## CaSn<sub>2</sub>Te<sub>4</sub> [#166]
r2SCAN+rVV10 results
volume per atom: 32.0 Å³/atom

## Mg<sub>4</sub>HfO<sub>6</sub> [#5]
r²SCAN results
volume per atom: 10.6 Å³/atom

## Li<sub>3</sub>Mg<sub>2</sub>TaO<sub>6</sub> [#12]
r²SCAN results
volume per atom: 9.4 Å³/atom

## K<sub>4</sub>Mn<sub>15</sub>Se<sub>21</sub> [#12]
r²SCAN results
volume per atom: 22.6 Å³/atom